compound; symmetry; case; theory; remark; result
LaYAuZn; P4mm, tetragonal; neutral point defect Au(Y), supercell of 32 atoms; DFT-HSE06; -; density of states N(E) averaged over approximately EF ± 0.4 eV 0.660 states/eV per atom
BeAg2Cl4; I-42m, tetragonal; -; DFT-r2SCAN; -; V/N 25.8 Å3/atom
PdAuAgCu; P4mm, tetragonal; point defect Hg(Au), substituted fraction x = 1/8; rMS-RPBEl; doubtful: it includes the strain energy of another functional's geometry; substitution energy 0.23 eV
Ti3AuN2; P63/mmc, hexagonal; neutral point defect Va(Au), 48-atom supercell, referenced to the pure elements; r2SCAN+SOC; doubtful: it includes the strain energy of another functional's geometry; energy of formation 2.02 eV
CaZr2Pd9; P4/mmm, tetragonal; point defect Ta(Zr), substituted fraction x = 1/4; DFT-r2SCAN; -; substitution energy 1.31 eV
VAlO3; P21/m, monoclinic; (100) surface, thickness t = 9.8 Å; vdW-DF2; not the ground state; largest local spin magnetic moment μ_spin 1.885 μB
HgTe; F-43m, cubic; point defect Ge(Te), substituted fraction x = 1/27; DFT-r2SCAN; -; calculated gap between the highest occupied and lowest unoccupied levels 0.000 eV
WMo2Al; P42/mmc, tetragonal; -; DFT-r2SCAN; -; "a-axis length 4.933 Å; unit cell dimension c 4.998 Å; ρ_calc 11.00 g/cm³; avg. NN distance rNN 2.546 Å; average bond length from Al to its 12 closest atoms 2.770 Å"
Ti10VSb5; C2, monoclinic; -; N12; -; density of states N(E) averaged over approximately EF ± 0.4 eV 1.105 states/eV per atom
Nb3WMo4; P4/mmm, tetragonal; -; DFT-HSE06; -; formation energy -0.13 eV/atom
TaMoFe4; P-3m1, trigonal; -; DFT-HSE06; doubtful: it includes the strain energy of another functional's geometry; formation energy 0.26 eV/atom
RuCoCu2Al6; P3m1, trigonal; (11-20) surface, thickness t = 6.1 Å; MACE-MPA-0 (machine-learned potential); -; surface energy σ 1.40 J/m²
SrNiSi2; R3m, rhombohedral; (11-20) surface, thickness t = 5.8 Å; DFT-r2SCAN; -; vacuum work function 3.32 eV
Y4Ag3Zn; P4/mmm, tetragonal; (110) surface, thickness t = 7.5 Å; DFT-HSE06; -; vacuum work function 3.31 eV
AgCu5; P4/mmm, tetragonal; -; DFT-r2SCAN; -; V/N 12.5 Å3/atom
KPbF2Br; Cmcm, orthorhombic; (100) surface, thickness t = 5.9 Å; DFT-HSE06; -; CBM depth below vacuum 2.33 eV
Li6S2Se; I4/mmm, tetragonal; (101) surface, thickness t = 4.0 Å; vdW-DF; -; calculated Eg 3.60 eV
Cs2SnCl3Br; I4mm, tetragonal; (100) surface, thickness t = 8.2 Å; DFT-HSE06; -; calculated Eg 2.85 eV
LaBrI2; -; point defect S(Br) in a sheet, substituted fraction x = 1/8; HISS; doubtful; calculated largest Eg near the Fermi energy 2.006 eV
Ca6AuZn5; Cmmm; -; DFT-PBEsol; -; incompressibility 40 GPa
MgHg2Zn2Te5; I-4m2; -; HSEsol; -; calculated Eg 1.05 eV
LaN2; I4/mmm, tetragonal; neutral point defect La(i), 24-atom supercell, La-rich conditions; MS0; -; energy of formation 4.65 eV
IrCu2; P-3m1, trigonal; -; DFT-PBEsol; -; formation energy 0.07 eV/atom
H2MnAsO5; C2/c, monoclinic; neutral point defect Va(O) (next to 1 As and 1 Mn), supercell of 36 atoms; PBEsol+DMFT; not the ground state; "long-time d-shell moment in the paramagnet (maximum over sites) 3.940 μB; largest unscreened (instantaneous) d-shell local moment 4.017 μB"